When Ni2FePaO6 [R3, no. 146] is calculated with r2SCAN+U, the mean electron effective mass is 23.00 electron masses.
When La7OsBr12 [R-3, no. 148] is calculated with r2SCAN+rVV10, the mean electron effective mass is 0.66 electron masses.
When Cs3Ag(PO4)2 [C2/m] is calculated with r2SCAN meta-GGA, the mean electron effective mass is 3.30 electron masses.
We ran r2SCAN+rVV10 on Nb3SBr3Cl4 [P3m1, no. 156] and found that its mean electron effective mass is 3.20 electron masses.
We ran r2SCAN meta-GGA on K5AlW6O22 [C2] and found that its mean electron effective mass is 3.70 electron masses.
We ran r2SCAN meta-GGA on Rb2NaSc3F12 [R-3m, no. 166] and found that its mean electron effective mass is 5.50 electron masses.
When Ca2VO3 [P-3m1] is calculated with r2SCAN+U, the mean electron effective mass is 1.40 electron masses.
When RbTl2In3Br6 [C2/m] is calculated with r2SCAN+rVV10, the mean electron effective mass is 0.38 electron masses.
We ran r2SCAN meta-GGA on Ru3Al2Si3 [P-1, no. 2] and found that its mean electron effective mass is 0.64 electron masses.
We ran r2SCAN+rVV10 on Fr4AuBr3 [Cmmm, no. 65] and found that its mean electron effective mass is 0.61 electron masses.
We ran r2SCAN meta-GGA on NaCl-type LiH and found that its mean electron effective mass is 0.31 electron masses.
When C32H40N2S2 [P-1] is calculated with r2SCAN+rVV10, the mean electron effective mass is 2.10 electron masses.
When wurtzite-derived Mg2SbN3 [Cmc21] is calculated with r2SCAN meta-GGA, the mean electron effective mass is 0.25 electron masses.
When Ba7Cl2F12 [P-6, no. 174] is calculated with r2SCAN meta-GGA, the mean electron effective mass is 0.67 electron masses.
When NaClF2 [R-3m, no. 166] is calculated with r2SCAN meta-GGA, the mean electron effective mass is 1.00 electron masses.
We ran r2SCAN meta-GGA on YAgSnS3 [Pnma] and found that its mean electron effective mass is 0.55 electron masses.
When CoCrO3 [R-3, no. 148] is calculated with r2SCAN+U, the mean electron effective mass is 4.50 electron masses.
We ran r2SCAN+U on CrB2O4 [C2/c] and found that its mean electron effective mass is 1.80 electron masses.
We ran r2SCAN meta-GGA on Li6CuCl8 [I4/mmm, no. 139] and found that its mean electron effective mass is 5.70 electron masses.
When Tl2PbSnF6 [P1, no. 1] is calculated with r2SCAN meta-GGA, the mean electron effective mass is 0.92 electron masses.
When ScPuBr4 [P-1, no. 2] is calculated with r2SCAN+rVV10, the mean electron effective mass is 1.40 electron masses.
When CsAu2AsSe4 [I222] is calculated with r2SCAN+rVV10, the mean electron effective mass is 1.00 electron masses.
When Fr2EuH4 [I4/mmm, no. 139] is calculated with r2SCAN+rVV10, the mean electron effective mass is 0.57 electron masses.
When KLiSbCl6 [P-31c] is calculated with r2SCAN+rVV10, the mean electron effective mass is 2.40 electron masses.